Compound	Space group	System	Theory	Result
HfSi2C3	No. 156	Al substituting for Si (site 4 of 4), 25% Al substitution	DFT-HSE06	calculated ε(lowest unoccupied) − ε(highest occupied) 0.000 eV
Ga4NP3	No. 156	-	BEEF-vdW	calculated ε(lowest unoccupied) − ε(highest occupied) 0.000 eV
YWN3	Cmcm	neutral W interstitial, 30-atom cell	B3PW91	calculated ε(lowest unoccupied) − ε(highest occupied) 1.400 eV
tantalum monoarsenide (TaAs)	No. 109	Cd substituting for Ta, on 1 of 18 sublattice sites	rev-vdW-DF2	calculated ε(lowest unoccupied) − ε(highest occupied) 0.000 eV
ordered Sn0.25Ge0.5625Si0.1875	No. 1	neutral interstitial Si, 32-atom supercell	DFT-PBEsol	calculated ε(lowest unoccupied) − ε(highest occupied) 0.000 eV
Ga4BAs3Sb2	R3m	neutral As vacancy (site 1 of 3), 40-atom cell	DFT-HSE06	calculated ε(lowest unoccupied) − ε(highest occupied) 0.000 eV
rhombohedral cadmium metastannate	-	Au substituting for Sn, on 1 of 8 sublattice sites	DD-RSH-CAM	calculated ε(lowest unoccupied) − ε(highest occupied) 3.067 eV; total spin magnetic moment of the cell 1 μ_B; maximum local spin moment 0.376 μ_B
Pb4S3Se	Pmm2	neutral Se vacancy, 32-atom cell	HISS	calculated ε(lowest unoccupied) − ε(highest occupied) 0.000 eV
Ga4Al2P3Sb3	No. 6	-	DFT (LDA)	calculated ε(lowest unoccupied) − ε(highest occupied) 0.062 eV
ordered Ge0.75Si0.25	No. 11	+2% biaxial strain in the (001) plane ({10-10} of the parent hexagonal lattice)	DFT-r2SCAN	calculated ε(lowest unoccupied) − ε(highest occupied) 0.057 eV
Li3PS4	Pmn21	N substituting for S (site 2 of 3), 1 in 16	evGW@r²SCAN	calculated ε(lowest unoccupied) − ε(highest occupied) 2.877 eV
ε-gallium monoselenide	-	Bi substituting for Ga (site 1 of 2), 25% Bi substitution	HSE06+D3(BJ)	calculated ε(lowest unoccupied) − ε(highest occupied) 0.000 eV